DFT results

The band of the bend of OH bonded to Si (the lower in wavenumber of 2 such; 11 modes per cell) on fully OH-covered Si-face 4H-SiC(0001) surface (one OH on each surface Si) (A_cell = 1.0 nm²) was studied in DFT (PBEsol) (remark: an idealized termination), where its intensity-weighted average harmonic wavenumber equals 991 cm^-1.
The reaction EtSH → SEt* + H* (by S-H scission, with the H going to the surface's N; EtSH = ethanethiol) on bare TiN(100) slab (slab cell with a surface area of 1.16 nm²) was studied in r²SCAN+rVV10 (remark: this method missed its lab check on barriers), where its surface reaction barrier starting from the adsorbed state equals 0.28 eV and its apparent barrier (transition state vs. separated reactants) equals -0.57 eV.
Within one-shot HSE06 on r²SCAN+rVV10 orbitals and geometries, an isolated slab with 6 metal-atom layers built from bulk P21/c HfO2 in the (001) orientation (3 H2O(ads) per side per cell, cell area 26 Å²) (remark: the same calculation in r2SCAN+rVV10 missed its lab check) is found to have a surface energy per unit area (mean of both faces, relative to the crystal and free H2O at 0 K) of -0.29 J m⁻² and an adsorption energy per H2O relative to the bare film (negative if favorable) of -1.045 eV.
the gas-phase reaction Sr(NEt2)2 → Sr(NEt2) + NEt2 was studied in r²SCAN-D4//PBE0-D3(BJ) (remark: not checked against measurements), where its bond dissociation enthalpy (BDE) at 298 K equals 245.4 kJ mol⁻¹.